Calculated properties

Crystal  System  Functional  Remark  Result
p(2×2) asymmetric-dimer reconstruction of clean Si(100)  O atom (bonded to C and Si, and to Si of the surface) of intact adsorbed Si(OEt)4, coverage 0.85 per nm²  r2SCAN+rVV10  at best metastable, as a reacted form is lower  O–C bond length 1.50 Å; O–Si bond length 1.72 Å; d(O–Si_surf) 1.87 Å; Δz above the uppermost heavy atom of the adsorbate-free surface 1.3 Å
amorphous SiO2 with 4.1 OH per nm²  O atom (in C5H13O2Si; bonded to C and Si; accepting an H bond from O; one of 2 alike) of the adsorbed product of the step O-H* + Si(nPr)(OMe)3 → O-Si(nPr)(OMe)2* + MeOH, coverage 0.69 per nm²  r2SCAN+rVV10  one small patch, and a learned potential made the glass; the surface is metastable, as it has a lower form; the product may have lower forms  O–C bond length 1.43 Å; O–Si bond length 1.64 Å; accepted H-bond length (H···acceptor, O donor) 1.78 Å; Δz above the uppermost heavy atom of the adsorbate-free surface 1.1 Å
β-Si3N4(0001) with 6.0 NH2 and 6.0 NH per nm²  O atom (in C8H8O2Ru; bonded to C; one of 2 alike) of the adsorbed product of the step Ru(chd)(CO)3 → Ru(chd)(CO)2* + CO (chd = 1,3-cyclohexadiene), coverage 0.67 per nm²  r2SCAN+rVV10  the product may have lower forms  O–C bond length 1.16 Å; Δz above the uppermost heavy atom of the adsorbate-free surface 2.5 Å
adsorbate-free Rh(111)  O atom (bonded to C, and to Rh of the surface) of intact adsorbed HCOOH, coverage 1.01 per nm²  r2SCAN+rVV10  at best metastable, as a reacted form is lower  O–C bond length 1.23 Å; d(O–Rh_surf) 2.13 Å; Δz above the uppermost heavy atom of the adsorbate-free surface 2.2 Å
adsorbate-free Mo(110)  O atom (bonded to C and Al, and to 2 Mo of the surface) of intact adsorbed AlMe2(OiPr), coverage 0.89 per nm²  r2SCAN+rVV10  at best metastable, as a reacted form is lower  O–C bond length 1.46 Å; O–Al bond length 1.89 Å; length of the shortest bond from oxygen to surface molybdenum 2.22 Å; d_max(O–Mo_surf) 2.40 Å; Δz above the uppermost heavy atom of the adsorbate-free surface 1.9 Å
hydrogen-passivated Si₀.₅Ge₀.₅(100)-2×1 surface (one H on each dimer atom)  O atom (in C2H5O2; bonded to C, and to Si of the surface) of reacted acetic acid (turned into C2H5O2 (with H from the slab, on Si)), coverage 0.82 per nm²  r2SCAN+rVV10  one random arrangement of the alloy; other products may be lower  O–C bond length 1.42 Å; d(O–Si_surf) 1.66 Å; Δz above the uppermost heavy atom of the adsorbate-free surface 1.5 Å
amorphous InGaZnO₄ bearing 6.9 OH groups per square nanometer  O atom (in CO; bonded to C, and to Zn of the surface) of reacted CO (turned into CHO2 (with OH from the slab, on In and Zn)), coverage 0.86 per nm²  r2SCAN+rVV10  one small patch, and a learned potential made the glass; the surface is metastable, as it has a lower form; other products may be lower  O–C bond length 1.22 Å; d(O–Zn_surf) 2.26 Å; Δz above the uppermost heavy atom of the adsorbate-free surface -0.3 Å
amorphous Al₂O₃ with a surface fluorine density of 7.2 nm⁻²  O atom (bonded to C, and to Al of the surface) of intact adsorbed acetic acid, coverage 0.90 per nm²  r2SCAN+rVV10  one small patch, and a learned potential made the glass; the surface is metastable, as it has a lower form  O–C bond length 1.24 Å; d(O–Al_surf) 1.87 Å; Δz above the uppermost heavy atom of the adsorbate-free surface 0.1 Å
bare NiSi(010), in the setting Pnma, whose b is the shortest axis  O atom (in C3H5O; bonded to C, and to Si of the surface; accepting an H bond from O) of reacted EtCOOH (split into C3H5O (on Ni and Si) and OH (on Si)), coverage 0.89 per nm²  r2SCAN+rVV10  the thin slab distorts; the surface is metastable, as it has a lower form; other products may be lower  O–C bond length 1.39 Å; d(O–Si_surf) 1.69 Å; accepted H-bond length (H···acceptor, O donor) 2.04 Å; Δz above the uppermost heavy atom of the adsorbate-free surface 1.4 Å
4H-SiC  oxygen-titanium pair (Oᵢ–Ti_{Si}), 4H polytype, charge 0, Cs symmetry  r2SCAN  the structure may be metastable in r2SCAN  length of the defect's O-C bond 1.402 Å; total spin moment m_spin 0 Bohr magnetons
adsorbate-free Ru(0001)  O atom (in CO; bonded to C) of the adsorbed product of the step Ni(CO)4 → Ni(CO)3* + CO*, coverage 0.99 per nm²  r2SCAN+rVV10  the product may have lower forms  O–C bond length 1.15 Å; Δz above the uppermost heavy atom of the adsorbate-free surface 3.2 Å
hydroxylated m-HfO₂(1̄11) slab with 2.3 singly coordinated and 2.3 bridge-bonded OH groups per nm² of surface  O atom (bonded to C) of intact adsorbed tricarbonyl(1,3-cyclohexadiene)ruthenium, coverage 0.76 per nm²  r2SCAN+rVV10  -  O–C bond length 1.14 Å; Δz above the uppermost heavy atom of the adsorbate-free surface 4.5 Å
adsorbate-free Co(0001)  O atom (bonded to C, and to Co of the surface) of intact adsorbed HCOOH, coverage 1.19 per nm²  r2SCAN+rVV10  -  O–C bond length 1.23 Å; d(O–Co_surf) 2.05 Å; Δz above the uppermost heavy atom of the adsorbate-free surface 2.2 Å
gaseous tetraethoxysilane (Si(OEt)4)  O atom (bonded to C and Si; one of 4 alike), isolated molecule  r2SCAN+rVV10  -  O–C bond length 1.43 Å; O–Si bond length 1.63 Å
clean NiAl(110) surface  O atom (bonded to C, and to 2 Al of the surface) of intact adsorbed HCHO, coverage 1.08 per nm²  r2SCAN+rVV10  -  O–C bond length 1.46 Å; d(O–Al_surf) 1.91 Å; Δz above the uppermost heavy atom of the adsorbate-free surface 1.3 Å
bare RuAl(110)  O atom (bonded to C) of intact adsorbed CO, coverage 1.00 per nm²  r2SCAN+rVV10  -  O–C bond length 1.15 Å; Δz above the uppermost heavy atom of the adsorbate-free surface 3.2 Å
bare m-ZrO₂(1̄11) surface  O atom (bonded to C, and to Zr of the surface) of intact adsorbed acetic acid, coverage 0.75 per nm²  r2SCAN+rVV10  at best metastable, as a reacted form is lower  O–C bond length 1.34 Å; d(O–Zr_surf) 2.09 Å; Δz above the uppermost heavy atom of the adsorbate-free surface 0.8 Å
adsorbate-free W(110)  O atom (in C6H5CoO; bonded to C, and to 2 W of the surface) of reacted CoCp(CO)2 (split into C6H5CoO (on W) and CO (on W)), coverage 0.88 per nm²  r2SCAN+rVV10  other products may be lower  O–C bond length 1.38 Å; length of the shortest bond from oxygen to surface tungsten 2.12 Å; d_max(O–W_surf) 2.35 Å; Δz above the uppermost heavy atom of the adsorbate-free surface 1.8 Å